First-principles data

non-crystalline HfO₂ with 6.7 F atoms per square nanometre, etch step *HfF4 + HCl(g) → *HfF4-Cl + H (on 1 O) (HCl splitting its H-Cl bond), at a site where one Hf atom starts bonded to O at 1.96, O at 2.03, O at 2.03, F at 2.16, F at 2.18, F at 2.25, F at 2.43 Å, 1.19 nm² cell
functional: ωB97M-V//r2SCAN+rVV10
remark: not checked against measurements; a barrierless path may exist; a higher saddle may lie on the way; one patch of a glass that a learned potential made; one site of one small amorphous model; the saddle covers only a later part of the step; the saddle may be that of another motion; the surface is metastable, as it has a lower form
activation energy referenced to the starting configuration of the path: 0.50 eV
ETS − E_separated reactants: -0.58 eV

reaction MoO2(acac)2* → MoO(acac)2* + O* on Mo(110) precovered with 3.4 C2H5 per nm², 1.75 nm² cell, acac: acetylacetonate
functional: RPBE//rev-vdW-DF2
activation energy from the adsorbed reactant: 0.65 eV
transition-state energy referenced to the vapor-phase reactant: -0.26 eV

hydrogenated amorphous silicon carbide (SiC:H) with 42% H (modelled as Si40C44H60), reaction Si-Si + HF → Si-F + H-Si of one molecule with one Si-Si bond, at one 2.21 Å bond picked as typical, with the attacked Si bonded to 1 H, 2 C and 1 Si, and the leaving Si to 3 C and 1 Si at angles of 88°, 100° and 115° to the bond, at the transition state
functional: r2SCAN+rVV10
remark: the glass is a bond-switching model; other bonds change too; the attacked bond doesn't fully break
net charge on the attacked Si by Bader partitioning: 2.46 e
Bader charge q(Si) of the leaving atom: 2.48 e
Bader effective charge of the F atom originating from the molecule: -0.73 e
Bader charge q(H) of the transferred atom: -0.44 e

cubic RuAl (ruthenium aluminide) (Pm3̄m), freestanding 0.84-nm-thick (110)-oriented thin film, 4 atomic layers, 300 K, current along [001]
functional: PBEsol on rescaled r2SCAN geometries
remark: not checked against measurements; functionals differ widely on its moments
ballistic Landauer conductance per width: 12.3 G₀/nm
ballistic conductance per unit area: 1.13 ×10¹⁵ S/m²
ballistic conductance per area normalized to the bulk value: 0.884
conductivity normalised by its bulk value at the same constant τ: 0.706